DFT results

formula	space group	case	method	remark	result	experiment
MnCa$_{3}$O$_{4}$(010) slab	C2/m, No. 12	8.3 Å thin film	DFT-PBEsol	-	magnetization M 0.62 μ_B/atom	-
rock salt zirconium(IV) carbide	Fm$\bar{3}$m, No. 225	neutral Zr vacancy, simulation box of 32 atoms	DFT (LDA)	-	density of states N(E) averaged over approximately E$_{F}$ ± 0.4 eV 0.267 states/eV per atom	-
Bi$_{2}$Sb$_{2}$S$_{3}$Te$_{3}$	-	two-dimensional crystal	DFT-PBE	-	electron affinity χ 4.76 eV	-
Mg$_{2}$CaSrO$_{8}$	P$\bar{1}$, No. 2	-	DFT-PBEsol	-	⟨ε$_{∞}$⟩ 3.320; n$_{∞}$ (orientational average) 1.822	-
AuCuIn2O4	C2/m	(010) surface, 5.0 Å film	PBE+D3(BJ)	-	ionisation energy 4.55 eV	-
chalcopyrite cadmium silicon diarsenide(110) slab	-	8.5 Å thin film	DFT-PBE	-	electron affinity χ 4.26 eV	CdSiAs2 (chalcopyrite, I-42d): electron affinity = 3.85 eV
FeCo2	P-3m1	-	DFT-PBE	-	density of states N(E) averaged over approximately E$_{F}$ ± 0.2 eV 1.024 states/eV per atom; average v$_{F}$ 3.012 10⁵ m/s; spin polarisation near the Fermi level -49.22 %; highest spin moment of any atom 2.353 Bohr magnetons	-
Ni2Cu3	Immm	(001) surface, 6.3 Å film	DFT-PBEsol	doubtful: it includes the strain energy of another functional's geometry	surface energy per unit area 3.12 J m-2	-